{"formula": "tetragonal KMgAs", "sg": "P4/nmm, #129", "xc": "DFT (PBE)", "formation enthalpy [eV atom⁻¹]": -0.7}
{"formula": "monoclinic FeAl2Cl8", "sg": "C2/m, #12", "xc": "r2SCAN+rVV10", "cell volume per atom [A^3/atom]": 25}
{"formula": "cubic LaBO3", "sg": "Pm-3m, #221", "xc": "hybrid DFT (HSE06)", "theoretical minimum direct band gap [eV]": 3.37}
{"formula": "cubic RbCoH3", "sg": "Pm-3m, #221", "xc": "DFT (r2SCAN)", "maximum magnetic moment on an individual atom [μB]": 1.07, "μ_0M_s [T]": 0.22, "magnitude of the spin polarisation P at the Fermi energy [%]": 100, "lowest energy among non-FM spin configurations, referenced to FM [meV per magnetic atom]": 146}